First-principles data

Formula, Symmetry, Case, Functional, Remark, Result
"grain-boundary Si in fcc Al, S11 (332)[11̄0] symmetric tilt boundary", -, 1 solute atom per 1.12 nm², RPBE, only its sign in r2SCAN was checked against measurements, Rice-Wang change in the work of separation per solute atom (negative if embrittling) (solute at its most stable site on either fracture surface) -0.17 eV
α-cristobalite SiO₂(101) with 4.9 Q3 silanols (single Si-OH) per nm², -, "reaction O-SiH2I* + OH → O-SiH2(OH)* + I (ligand's substitution by a radical; following O-H* + SiH2I2 → O-SiH2I* + HI; the grafted Si is bonded to one O of the surface), surface cell area 1.63 nm²", HSE06-D3(BJ)//r2SCAN+rVV10, "not checked against measurements; the products apart lie too high, without the free I atom's spin-orbit coupling", reaction energy (from the separated reactants to the separated products) -1.96 eV; desorption energy of the gaseous product 0.26 eV
reaction Mo(CH2CHCH2)Cp(CO)2* → Mo(cyclo[CCHCHCHCH])(CH2CHCH2)(CO)2* + H* on Mo(321) precovered with 6.6 CO per nm², -, 1.67 nm² surface supercell, r2SCAN+rVV10//rev-vdW-DF2, "the same calculation in rev-vdW-DF2 missed its lab check on clean surfaces' barriers; the barrier may be far too high, as the path may not begin at the reactant's lowest pose; the barrier may be too low, as DFT didn't follow the whole path; any barrier to entering the layer is left out", energy of the transition state relative to the gas-phase reactant -2.29 eV
carbon (C), #227, "N(C)-Ge(C) complex, charge 0, spin 1/2, about Cs symmetry, nucleus: C with 4 C at 1.53 to 1.54 Å, 3.72 Å from the atom with the most spin, mean of 2 alike", HSE06, -, isotropic ¹³C hyperfine coupling a 13.4 MHz; axial ¹³C hyperfine coupling b (A∥ = a + 2b) 1.23 MHz; net spin on the atom (in its Voronoi cell) 0.010 electrons; net s spin on the atom (in its PAW sphere) 0.002 electrons; net p spin on the atom (in its PAW sphere) 0.005 electrons
amorphous ternary oxide containing gallium and zinc in a mole ratio of 1 to 1, -, "Zn atom (bonded to 4 O; 3.78 Å from the defect) at an O vacancy (charge +2; the missing O was bonded to 3 Ga; nearest metals Ga at 1.8 Å, Ga at 2.2 Å, Ga at 2.5 Å, Zn at 2.9 Å and Zn at 3.8 Å)", LAK on r2SCAN geometries, such values missed their lab check; a learned potential made the glass; includes a lasting rearrangement of the glass, quadrupole coupling C_Q of ⁶⁷Zn 20.5 MHz
amorphous Ga-Zn oxide (Ga:Zn = 1:2), -, "Zn atom (bonded to 4 O; 2.42 Å from the defect) at an O vacancy holding two H (charge +2; as one H on metal and a hydroxyl; the missing O was bonded to 1 Ga and 3 Zn; nearest metals Zn at 1.7 Å, Zn at 2.0 Å, Zn at 2.9 Å, Ga at 3.0 Å and Zn at 3.1 Å)", r²SCAN, such values missed their lab check; a learned potential made the glass; includes a lasting rearrangement of the glass, quadrupole coupling C_Q of ⁶⁷Zn 39.2 MHz; field-gradient asymmetry η 0.29
the reaction H2O* → OH* + H* on Ru(0001) precovered with 6.9 Cl per nm², -, 1.02 nm² cell, r2SCAN+rVV10//rev-vdW-DF2, not checked against measurements, reaction energy (each species adsorbed separately) 0.62 eV
"Ge(110), with one F on each top Ge atom", -, "etch step (*Ge)(*GeF)2GeF + H(g) → (*GeF)2GeHF + *Ge• (H• breaking the Ge-Ge back bond), 1.36 nm² cell", r2SCAN+rVV10, -, length of the new Ge-H bond in the product 1.52 Å